First-principles data

Ga2In2TeS5 [No. 8] | r2SCAN+rVV10 | effective mass of electrons: 0.22 m₀
Zn3PbSe2STe [No. 8] | r²SCAN | effective mass of electrons: 0.26 m₀
Al2InScN4 [No. 166] | GGA-PBEsol | effective mass of electrons: 0.47 m₀
CaZn2SO6 [R-3] | GAM | effective mass of electrons: 0.40 m₀
K2NiF2Br2 [C2/m] | r2SCAN+rVV10 (remark: doubtful) | effective mass of electrons: 2.60 m₀
AuLaSrSTe2 [No. 63] | PBEsol+D3 | effective mass of electrons: 0.20 m₀
Bi2SbAsSe2Te4 [No. 6] | r2SCAN+rVV10 | effective mass of electrons: 0.14 m₀
Ga2InP2As [No. 119] | r²SCAN | effective mass of electrons: 0.09 m₀
CdZn4S4Se [I-4m2] | GGA-PBEsol | effective mass of electrons: 0.14 m₀
GaAsO4 [No. 65] | mBJ | effective mass of electrons: 0.32 m₀
Ga2SrO4 [No. 4] | GAM | effective mass of electrons: 0.36 m₀
Be2LiNaAs2 [No. 164] | TASK (remark: doubtful) | effective mass of electrons: 0.65 m₀
AlNaSe2 [No. 122] | r²SCAN | effective mass of electrons: 0.24 m₀
Ga2CO [No. 122] | vdW-DF3-opt1 | effective mass of electrons: 0.16 m₀
Bi2BeK4 [No. 166] | r²SCAN | effective mass of electrons: 0.23 m₀
Al5Ga2P4As3 [No. 160] | HSE | effective mass of electrons: 0.34 m₀
SnKP [No. 160] | r²SCAN | effective mass of electrons: 0.33 m₀
La3KCs2Te3Se3 [No. 1] | r2SCAN+D3(BJ)-ATM (remark: doubtful) | effective mass of electrons: 0.64 m₀
HgZn2STe2 [No. 44] | GGA-PBEsol (remark: doubtful: the gap is so narrow that the bands may be inverted) | effective mass of electrons: 0.04 m₀
MnCs2Cl4Br2 [No. 139] | r²SCAN | effective mass of electrons: 0.92 m₀
MgCdSeTe [No. 24] | r2SCAN+D3(BJ)-ATM | effective mass of electrons: 0.18 m₀
AuCsH3 [No. 139] | r²SCAN (remark: doubtful) | effective mass of electrons: 0.41 m₀
SnMnNa2Cl6 [No. 146] | HISS (remark: doubtful) | effective mass of electrons: 0.94 m₀
Ta2Ca4O9 [No. 176] | r2SCAN+D3(BJ)-ATM | effective mass of electrons: 1.47 m₀